Computed values

Q: What does optB88-vdW//r²SCAN+rVV10 give for the reaction Mo(NtBu)2(NMe2)2 → Mo(NtBu)(NMe2)2* + NtBu* (Mo(NtBu)2(NMe2)2 = bis(tert-butylimido)bis(dimethylamido)molybdenum) at a full inhibitor layer of (dimethylamino)trimethylsilane (bound by SiMe3(NMe2) → SiC5H14N* + ½ H2; 2.0 per nm²) on bare W(110) slab (1.48 nm² cell) (remark: not checked against measurements; from a constrained structure, not a true saddle; its electronic state is in doubt; the inhibitors move aside, over an unknown barrier)?
A: The ΔE‡ relative to the separated reactants is 4.93 eV, the E_a from the adsorbed state is 5.88 eV and the ΔE_TS, inhibited minus uninhibited surface, each at its best site is 9.42 eV.

Task: estimate the ωB97M-V//r²SCAN+rVV10 result for the reaction O-H* + HfCpCl3 → O-Hf(C5H5)Cl2* + HCl (HfCpCl3 = trichloro(cyclopentadienyl)hafnium) at a full inhibitor layer of bis(dimethylamino)dimethylsilane (bound by SiMe2(NMe2)2 + H* → SiC4H12N* + C2H7N; 1.7 per nm²) on OH-terminated amorphous HfO2 (6.7 OH nm⁻²) (1.19 nm² cell) (remark: not checked against measurements; from a constrained structure, not a true saddle; one patch of a glass that a learned potential made).
Answer: ΔE‡ relative to the separated reactants -0.74 eV, E_a from the adsorbed state -0.09 eV and ΔE_TS, inhibited minus uninhibited surface, each at its best site 0.43 eV